Computed values

HSE06 predicts that a B_F center in sellaite (MgF2) (remark: this charge state isn't settled) has a distance from the B atom to its nearest neighbour, Mg (charge -2) of 2.21 Å and a displacement of the B atom from the lattice site (charge -2) of 1.26 Å.